Calculated properties

compound  symmetry  system  functional  remark  result
ytterbium oxybromide  No. 129  2D slab, 2 layers  vdW-DF2  -  cleaving energy 0.2 J m⁻²
Hf4Se7Te  No. 156  Sb(Se) (site 6 of 7), 1 in 21  rev-vdW-DF2  doubtful: it includes the strain energy of another functional's geometry  substitution energy 2.6 eV
As3GeTe3Y8  No. 166  neutral V(Y) (6-fold site), 30-atom cell  r2SCAN meta-GGA  -  D(E) averaged from about 0.4 eV below to about 0.4 eV above E_F 0.354 states/eV per atom
B2 AlIr  No. 221  Ge(Ir), 1 in 16  DFT (PBEsol)  -  substitution energy 3.1 eV
ferroferric oxide  No. 141  Os(Fe) (6-fold site), 1 in 12  r2SCAN meta-GGA  -  D(E) averaged from about 0.4 eV below to about 0.4 eV above E_F 0.492 states/eV per atom; degree of spin polarisation around E_F -95.82 %; largest on-site spin moment 3.940 Bohr magnetons
CuInSe8Ti4  No. 119  neutral Cu(Se) (next to 1 Cu and 3 Ti), 28-atom cell, from the pure elements  mBEEF  doubtful: it includes the strain energy of another functional's geometry  defect formation enthalpy ΔH_f 3.5 eV
Sc6SnZn5  No. 65  -  PET-MAD-S 1.6 (machine-learned potential)  -  enthalpy of formation -0.5 eV atom⁻¹
Ge3Sn  No. 44  (110) face, 11.9 Å film, hydrogen-capped  r2SCAN meta-GGA  -  E_surf with the bulk solid and H2 molecules as reference states 0.433 J m⁻²
CuGa2Hf2  No. 127  -  DFT (PBEsol)  -  bulk modulus K 137 GPa
HfPdSi2  No. 26  -  DFT (PBEsol)  -  enthalpy of formation -0.5 eV atom⁻¹
arsenopyrite-type AsFeSe  -  (010) face, 8.7 Å film  DFT-LDA  doubtful: it includes the strain energy of another functional's geometry  surface energy γ 1.6 J m⁻²
ZrAu2Al  P63/mmc  -  PET-OMat-S (machine-learned potential)  without LO-TO splitting  highest optical phonon frequency at Γ 266 1/cm